Calculations on orthorhombic La2Cu2AlGa5 [Amm2, no. 38] with DFT-r2SCAN yield a crystallographic density D_x of 6.766 g/cm^3, an average nearest-neighbour interatomic distance of 2.588 Å, an a-axis length of 6.074 Å, a cell length b of 6.070 Å, a unit-cell parameter c of 10.39 Å and an average bond length from Ga to its 4 closest atoms of 2.570 Å.
Calculations on a Pd-for-Co substitution (PdCo) in tetragonal Co2ZnGe [P4/mmm, no. 123] (1 in 16) with MACE-MPA-0 (machine-learned potential) yield a ΔE_sub of -0.21 eV.
With DFT (LDA), we obtain for Ni substituting for Al (next to 10 Al) in LaMnAl11 [P-1] (1 in 22) (remark: doubtful: it includes the strain energy of another functional's geometry) a ΔE_sub of -1.54 eV.
Calculations on hexagonal BaFe2H6 [P6/mmm, no. 191] with PET-OMat-S (machine-learned potential) yield a cell volume per atom of 10.3 A^3/atom.
Calculations on the tetragonal YbPb (110) surface [P4/mmm, no. 123] (12.5 Å film) with HISS (remark: doubtful: it includes the strain energy of another functional's geometry) yield a surface formation energy of 0.51 J/m^2.
Calculations on a (110) film of Sc2PtPd (about 9 Å thick, with Ru for the outermost Pd) with DFT-PBEsol yield an average nearest-neighbour interatomic distance of 2.708 Å, a distance between the outermost atomic planes of 6.958 Å and a nearest-neighbour distance from a substitution site to the rest of the slab of 2.586 Å.
With MGGAC, we obtain for a free-standing 2D crystal of tetragonal Ca3Cu2O4Br2 [I4/mmm, no. 139] (1 layer) a density of states N(E) averaged over approximately E_F ± 0.2 eV of 0.141 states/eV per atom.
With WC, we obtain for the orthorhombic BaPd5Ga2 (010) surface [Immm, no. 71] (10.6 Å film) (remark: doubtful: it includes the strain energy of another functional's geometry) a surface formation energy of 1.30 J/m^2.
With DFT-PBEsol, we obtain for the tetragonal IrCoAl2 (110) surface [P4/mmm, no. 123] (10.3 Å film) a surface formation energy of 2.29 J/m^2.
Calculations on a film, in (11-20) orientation, of BaCdOS (about 8 Å thick (on the ordered crystal's own axes), with Sr for the outermost Ba) with DFT-PBEsol yield a calculated band gap of 2.08 eV.
With DFT-PBEsol, we obtain for hexagonal HfZr2TaN4 [P-6m2, no. 187] a density of states N(E) averaged over approximately E_F ± 0.4 eV of 0.320 states/eV per atom.
With DFT-PBEsol, we obtain for CoFe2Se4 [C2/m] a minimum nearest-neighbour distance of 2.308 Å.
With rVV10+U, we obtain for the (10-10) surface of alpha-UO3 [P-3m1] (13.0 Å film) a surface formation energy of 0.86 J/m^2.
With DFT-r2SCAN, we obtain for the (100) surface of Cs2MnF2Cl4 [I4/mmm] (13.8 Å film) an ionization energy of 6.87 eV.
Calculations on monoclinic OsRuRh8 [P2/m, no. 10] with SevenNet-0 (machine-learned potential) yield a shear sound speed (polycrystalline) of 2.111 km s⁻¹ and a Θ_D (elastic) of 292.9 K.
With PET-OMAD-S (machine-learned potential), we obtain for rhombohedral ZrTi2Ni9 [R-3m, no. 166] a cell volume per atom of 11.7 A^3/atom.
With DFT-r2SCAN, we obtain for N substituting for C in Ge6Si3C [I-4m2] (1 in 5) an a-axis length of 3.821 Å, a unit-cell parameter c of 26.91 Å, a ⟨d⟩ from the doped site to its 4 NNs of 2.222 Å and a volumetric strain based on volume per atom of 0.213 %.
Calculations on a Ru-for-Al substitution (RuAl) in D03 Cu3Al (1 in 8) with DFT-HSE06 (remark: doubtful: it includes the strain energy of another functional's geometry) yield a ΔE_sub of 2.31 eV.
Calculations on orthorhombic CsRbBr2F2 [Cmcm, no. 63] with DFT-PBEsol (remark: doubtful) yield a direction-averaged hole mass m_h (harmonic mean) of 2.446 mₑ.
Calculations on a Re-for-Si substitution (ReSi) in tetragonal SiS2 [I-42d, no. 122] (1 in 8) with DFT-PBEsol yield an E_onset (α = 10 μm⁻¹) of 2.448 eV, a reflectivity at 589 nm of 25.81 %, a refractive index at 589 nm of 3.062, an imaginary part of the refractive index at 589 nm of 0.099, a refractive index at 193 nm of 2.288 and an imaginary part of the refractive index at 193 nm of 1.970.
With DFT-PBEsol, we obtain for the (010) surface of In3Al2P4As [Imm2] (4.1 Å film) a surface formation energy of 0.64 J/m^2.
Calculations on a neutral S-on-Sn antisite (site 1 of 2) in PbSnSSe [Cm] (36-atom cell) with DFT-r2SCAN yield a calculated max. energy gap near E_F of 0.418 eV and a calculated HOMO-LUMO gap of 0.000 eV.
With DFT-HSE06, we obtain for Al5Ga3P4As4 [P1] an E_f of -0.21 eV per atom.
Calculations on the orthorhombic HfSi2C3 (100) surface [Imm2, no. 44] (9.6 Å film) with DFT-r2SCAN yield a conduction band minimum below the vacuum level of 3.21 eV.